Formula & Space group & System & Theory & Remark & Energy per atom referenced to the Cmmm-ordered phase with 50% unlike pairs [meV/atom] \\
\hline
Co$_2$FeAl & Cmmm & Cmmm order with 67% unlike pairs & MS2 & doubtful: it includes the strain energy of another functional's geometry & -19.63 \\